crystal; system; theory; remark; result
gaseous Ru(allyl)2(CO)2⁻; doublet, rearranged, anion of: bis(allyl)dicarbonylruthenium; ωB97X-D3(BJ); -; zero-point energy 4.241 eV
gaseous V(SH)2; name: bis(sulfanyl)vanadium; ωB97X-D3(BJ); -; "zero-point energy 0.460 eV; lowest harmonic wavenumber 26 cm-1; highest harmonic wavenumber 2711 cm-1"
gaseous ZnH(NEtMe); name: (ethylmethylamido)hydridozinc; ωB97X-D3(BJ); -; zero-point energy 3.177 eV
gaseous HfCl3(OMe); name: trichloro(methoxo)hafnium; ωB97X-D3(BJ); -; zero-point energy 1.237 eV
gaseous Mg(OEt)2⁺; doublet, cation of: diethoxomagnesium; ωB97X-D3(BJ); -; zero-point energy 3.723 eV
gaseous SnH2(NH2)2⁺; doublet, cation of: diamidodihydridotin; ωB97X-D3(BJ); -; zero-point energy 1.755 eV
gaseous HfCpH2⁻; singlet, anion of: (cyclopentadienyl)dihydridohafnium; ωB97X-D3(BJ); a ground state's spin is unsure; zero-point energy 2.485 eV
gaseous MoO(NMe2)⁺; triplet, cation of: (dimethylamido)oxomolybdenum; ωB97X-D3(BJ); -; zero-point energy 2.322 eV